r2SCAN+rVV10 gives the etch step *InF4 + *O + HF(g) + H2O(g) → *InF4-F + *O-H + H2O(g) (HF splitting its H-F bond over InF4 and O, with H2O as the proton's relay) on fluorinated bixbyite In2O3(111), with 10.1 F per nm² (1.78 nm² cell) (remark: other bonds change too; the surface has many forms, and lower ones may exist; charges from the smooth valence density) a Bader charge of the reacting In atom at the transition state of 2.07 e and a Bader charge of the reacting F atom at the transition state of -0.73 e.
r2SCAN+rVV10 predicts that the reaction InMe3 → InMe2* + Me* (dissociative adsorption) on clean (100) surface of TiN (1.16 nm² cell) (remark: a structure isn't fully relaxed) has a Bader charge of the reacting In atom at the transition state of 1.01 e and a Bader charge of the reacting C atom at the transition state of -0.47 e.